Calculated properties

| crystal | space group | method | result | experiment |
|---|---|---|---|---|
| PbGeO3 | Pm-3m, cubic | hybrid DFT (HSE06) | calculated direct gap E_g^dir 3.10 eV; density ρ 9.67 g/cm³; E_hull (compound itself excluded from the hull) 224 meV atom⁻¹ | PbGeO3 (phase not stated): density 6.54 g/cm³ (single crystal) |
| Y2Ru2In | P4/mbm | DFT (r2SCAN) | magnetic moment per atom 0.00 μB/atom | - |